DFT results

gaseous ZnEt2(NHMe2), name: (dimethylamine)diethylzinc | binary-encounter-Bethe (BEB) theory on Hartree-Fock orbitals with an ωB97M-V threshold (remark: not checked against measurements) | total electron impact ionisation cross-section at 8 eV: 0.0131 Å² | total electron impact ionisation cross-section at 10 eV: 0.516 Å² | total electron impact ionisation cross-section at 12 eV: 1.19 Å² | total electron impact ionisation cross-section at 15 eV: 3.09 Å² | total electron impact ionisation cross-section at 20 eV: 7.78 Å² | total electron impact ionisation cross-section at 30 eV: 14.9 Å²
Al(CH3)3 on a clean TiN(100) slab, adsorbed as the whole molecule, 0.86 per square nanometre | r²SCAN+rVV10 | Q_Bader(adsorbate), net: 0.03 e | ΔΦ: 0.30 eV
amorphous In-Zn oxide (In:Zn = 1:5), Zn atom (bonded to 3 O; to 4 O without the defect; 2.64 Å from the defect) at an O vacancy holding one H (charge +1; as H on metal; the missing O was bonded to 4 Zn; nearest metals Zn at 2.0 Å, Zn at 2.1 Å, Zn at 2.2 Å, Zn at 2.6 Å and Zn at 3.6 Å) | LAK on r²SCAN geometries (remark: such values missed their lab check; a learned potential made the glass; includes a lasting rearrangement of the glass) | ⁶⁷Zn C_Q: 49.4 MHz
amorphous SiO2 with 4.1 OH/nm², reaction O-H* + HfI4 → O-HfI3* + HI at a full inhibitor layer of bis(dimethylamino)dimethylsilane (bound by SiMe2(NMe2)2 + H* → SiC4H12N* + C2H7N; 2.1 per nm²), less one molecule per cell,, surface cell area 1.45 nm² | HSE06-D3(BJ)//r²SCAN+rVV10 (remark: not checked against measurements; an unconfirmed saddle; one patch of a glass that a learned potential made; the reference layer relaxed to a lower form; the slab has a lower form) | transition-state level, with the zero of energy at the separated reactants: -0.47 eV | reaction barrier from the adsorbed state: 0.66 eV | transition-state energy difference between the inhibited and uninhibited surfaces (inhibited − uninhibited, each at its best site): 0.47 eV
Sb_i in amorphous Si3N4, q = 0, cell-to-cell mean | DD-PBE0 on r²SCAN geometries (remark: not checked against measurements; a learned potential made the glass; a saddle is unconfirmed; the guest binds to a flaw of the glass in some cells; a lower path may be missing) | migration energy barrier to a distance of 10 Å, referenced to the lowest site: 5.51 eV
two-atom system of uncharged Nb and Os in free space, lowest state found, E(AB) − E(A) − E(B) | scalar-relativistic PBE0 (remark: not checked against measurements; lacks spin-orbit coupling, which matters here) | E_int at R = 1.1 Å: 131.9 eV | E_int at R = 1.2 Å: 77.32 eV | E_int at R = 1.3 Å: 43.76 eV | E_int at R = 1.4 Å: 23.15 eV | E_int at R = 1.5 Å: 10.65 eV | E_int at R = 1.6 Å: 3.265 eV
bare Mo(110) surface, O atom (in C5MoO5; bonded to C, and to Mo of the surface) of the adsorbed product of the step Mo(CO)6 → Mo(CO)5* + CO*, coverage = 0.89/nm2 | r²SCAN ΔSCF on r²SCAN+rVV10 geometries (remark: not checked against measurements; the product may have lower forms) | O 1s XPS chemical shift (work function of the adsorbate-free surface added) from O bound to C in gas-phase molybdenum hexacarbonyl: -4.40 eV | initial-state part of the O 1s shift (relative to O bonded to C in gaseous hexacarbonylmolybdenum, after adding the adsorbate-free surface's work function): -1.26 eV | final-state (screening) part of the O 1s shift (relative to O bonded to C in gaseous hexacarbonylmolybdenum, after adding the adsorbate-free surface's work function): -3.14 eV
solid Zr(C5H5)(NMe2)2Cl, molecular crystal, P21/c symmetry, primitive-cell Z = 4, hypothetical structure with the Ti analogue as template | r²SCAN-D4//rev-vdW-DF2 (remark: the same calculation in rev-vdW-DF2 missed its lab check on differences between like compounds) | sublimation energy excluding zero-point and thermal contributions: 85.4 kJ/mol | latent heat of sublimation at 298 K, estimated by subtracting 2RT from the static energy: 80.5 kJ/mol | D4 London dispersion contribution to the sublimation energy (no vibrations): 50.0 kJ/mol
amorphous InGaZnO_x (In/Ga/Zn molar ratio 1/3/2), Ga atom (neighbours O at 1.80, 1.87 and 1.90 Å; nearest metal Zn at 2.79 Å; 1.58 Å from the defect) at an O vacancy (charge +1; the missing O was bonded to 1 Ga and 3 Zn; nearest metals Zn at 1.4 Å, Ga at 1.6 Å, Ga at 3.2 Å, Zn at 3.2 Å and Ga at 3.6 Å) | LAK on r²SCAN geometries (remark: a learned potential made the glass; this form is never the stable one in HSE06) | local s spin magnetization inside the PAW sphere: 0.050 electrons | p spin population ρp inside the atom's PAW sphere: 0.079 electrons | d contribution to the atomic spin moment inside the PAW sphere: 0.015 electrons
surface reaction cyclo[C(CH(CH3)2)CHCC(CH3)(O)CHCH](a) → cyclo[C(CH(CH2)(CH3))CHCC(CH3)(O)CHCH](a) + H(a) on the Ru(10-15) facet | harmonic transition-state theory on RPBE//rev-vdW-DF2 | log10(kf/s⁻¹) at 200 °C: 9.5 | log10(kf/s⁻¹) at 300 °C: 10.1 | log10(kf/s⁻¹) at 400 °C: 10.5 | common logarithm of the rate constant of the back reaction in s⁻¹ per site, at 300 °C and unit coverages: 6.3
a single Al adatom at a B step (with a triangular microfacet) of Al(111) | RPBE (remark: the same calculation in r2SCAN+rVV10 missed its lab check on metal adatoms) | adsorption energy at the base of the step, with respect to an isolated atom (negative means binding): -2.921 eV
H-saturated Si(100)-(2×1) dimer surface, one H per dimer atom, reaction Si-H* + HfCl4 → Si-HfCl3* + HCl (ligand exchange on a hydrogen-ended surface), 1.18 nm² supercell | transition-state theory on r²SCAN+rVV10 (remark: not checked against measurements; the products lie above the transition state) | log10(k/s⁻¹) from the adsorbed state at 300 °C: -1.4 | log10(k/s⁻¹) from the adsorbed state at 400 °C: 0.8